Simulation summary

Compound	Space group	System	Functional	Remark	Result
perovskite-phase SrTiO3 with Ce occupying 1 of the Ti sites in 4 formula units	-	stress-free, space group P1, pseudocubic axes a ≤ b ≤ c, single domain at 0 K and fixed strain	LDA	the same calculation in r2SCAN+rVV10 missed its lab check; the cell is polar, so this may be a frozen ferroelectric's response; omits the quantum motion that keeps real SrTiO3 non-polar	isotropic average of the static dielectric tensor 48.0; static dielectric tensor component ε_aa 54.8; static κ along the b axis 57.6; static ε_r along c 31.7
LuIrGe	Pnma	at the r2SCAN equilibrium geometry, lattice constants ordered b < a < c	HSE06	-	ballistic conductance per unit area across the (001) plane 0.147 ×10¹⁵ S/m²; ballistic conductance per unit area across the (100) plane 0.123 ×10¹⁵ S/m²; ballistic conductance per unit area across the (010) plane 0.158 ×10¹⁵ S/m²; ballistic conductance per unit area across the (110) plane 0.148 ×10¹⁵ S/m²; ballistic conductance per unit area across the (101) plane 0.143 ×10¹⁵ S/m²; ballistic conductance per unit area across the (011) plane 0.166 ×10¹⁵ S/m²
gaseous GaCpCl2	-	name: dichloro(cyclopentadienyl)gallium	binary-encounter-Bethe (BEB) theory on Hartree-Fock orbitals with an ωB97M-V threshold	not checked against measurements	total cross section for ionization by electron impact at 70 eV 18.9 Å²; total cross section for ionization by electron impact at 100 eV 18.4 Å²; total cross section for ionization by electron impact at 200 eV 14.7 Å²; total cross section for ionization by electron impact at 500 eV 8.74 Å²; total cross section for ionization by electron impact at 1000 eV 5.37 Å²
single Ni adatom on the Ir(111) surface	-	-	transition-state theory on PBEsol with r2SCAN+rVV10's prefactor	the same calculation in r2SCAN+rVV10 missed its lab check on barriers; functionals disagree on its spin	rate constant k_hop(25 °C) per path, easiest direction 5e+08 s⁻¹; rate constant k_hop(100 °C) per path, easiest direction 2.9e+09 s⁻¹; rate constant k_hop(250 °C) per path, easiest direction 2.1e+10 s⁻¹; rate constant k_hop(400 °C) per path, easiest direction 6.3e+10 s⁻¹
glassy InGaZnO4	-	O atom (bonded to 1 In, 1 Ga and 1 Zn at 1.81 to 2.10 Å), defect-free quenched configuration #3	LAK on r2SCAN geometries	such values missed their lab check; a learned potential made the glass	¹⁷O quadrupole coupling constant (C_Q) 4.52 MHz
the gas-phase dissociative ionization e⁻ + ReO2Cl → ReO2 + Cl⁺ + 2 e⁻	-	-	r2SCAN-D4//ωB97X-D3(BJ)	not checked against measurements	thermochemical threshold E_th(0 K) 17.83 eV
surface reaction CH3CH2CH_ads → CH3CH2C_ads + H_ads on CoSi(100), Co/Si termination	-	-	rev-vdW-DF2	-	TS C···H distance (bond cleavage) 1.63 Å; TS imaginary mode frequency with a frozen slab (absolute value) 598 cm-1; net Bader charge on the adsorbate in the activated complex -0.96 e; ZPVE correction to the forward barrier height -0.13 eV
monoclinic (P21/c) ZrO2 in which Ge takes 12.5% of the metal sites by successively filling neighbouring metal planes normal to the a axis of the polar structure	-	supercell of Zr28Ge4O64, σ_ij = 0 for all components	r2SCAN+rVV10	-	beta angle of the monoclinic unit cell 98.2 deg; cell volume divided by the number of cation sites 34.50 Å^3